Within PBEsol, the (010) facet of orthorhombic SrLa5Ag6 (Cmmm) (d_slab = 8.0 Å) is found to have a surface energy σ of 0.89 J m⁻².
Within r2SCAN, the (110) facet of anatase-type ZrO2 (d_slab = 4.2 Å) is found to have a surface energy σ of 1.90 J m⁻². When ZrO2 (monoclinic, P21/c) is measured, the mean surface energy is 2.9 J/m² (surface enthalpy, hydrated surface, averaged over facets, calorimetry on nanoparticles).
The (001) facet of tetragonal MgIr2O6 (P4_2/mnm) (d_slab = 4.6 Å) was studied in PBEsol, where its surface energy σ equals 3.07 J m⁻².
Within MACE-MPA-0 (machine-learned potential), the (11-20) surface of Ga4NP2Sb (P3m1) (5.7 Å film) is found to have a surface energy σ of 0.33 J m⁻².
The (110) surface of CuInS2 (Pnma) (9.2 Å film) was studied in HSE06, where its surface energy σ equals 0.24 J m⁻².
Within r2SCAN+SOC, the (101) facet of tetragonal Ti3Sb (I4/mcm) (d_slab = 7.0 Å) (remark: doubtful: it includes the strain energy of another functional's geometry) is found to have a surface energy σ of 1.60 J m⁻².
The (100) surface of Sr2Pt2In (C2/c) (9.9 Å film) was studied in HSE06 (remark: doubtful: it includes the strain energy of another functional's geometry), where its surface energy σ equals 0.81 J m⁻².
Within r2SCAN+rVV10, the (110) facet of tetragonal Ru4CoAl5 (P4/mmm) (d_slab = 4.2 Å) (remark: doubtful: it includes the strain energy of another functional's geometry) is found to have a surface energy σ of 2.71 J m⁻².